Calculated properties

Q: What does r2SCAN ΔSCF on r2SCAN+rVV10 geometries give for a surface Mo atom (bonded to H and 10 Mo, and to C of the adsorbate; level with the adsorbate-free surface's top heavy atom) beside reacted thiophene (rearranged) on pristine molybdenum (110) substrate (coverage 0.89 per nm²) (remark: its lab check passed, but had no case like this; other products may be lower)?
A: The Mo 3d5/2 XPS peak position on a Fermi-referenced binding-energy scale calibrated with one measured line is 227.86 eV, the E_B(Mo 3d5/2) − E_B(substrate Mo 3d5/2) is -0.04 eV, the initial-state term of ΔE_B(Mo 3d5/2) relative to the substrate line is 0.05 eV and the relaxation contribution to the Mo 3d5/2 chemical shift with respect to the substrate peak is -0.09 eV.